Calculated properties

crystal; theory; remark; minimum energy thermochemically required for the reaction at 0 K [eV]
process RuI4(g) + e⁻ → RuI3(g) + I⁺(g) + 2e⁻; ωB97M-V//ωB97X-D3(BJ); "not checked against measurements; includes a large, rough spin-orbit shift"; 11.81
gas-phase dissociative ionization e⁻ + PMe2(NEt2) → PMe2⁺ + NEt2 + 2 e⁻; PBE0-D3(BJ)//ωB97X-D3(BJ); not checked against measurements; 10.73